Simulation summary

AlBN2 [P-4m2, No. 115], under biaxial strain of +3% in the (110) plane, other dimensions fixed by GLLB-SC → directional harmonic mean hole mass ⟨1/mh*⟩⁻¹ 0.786 mₑ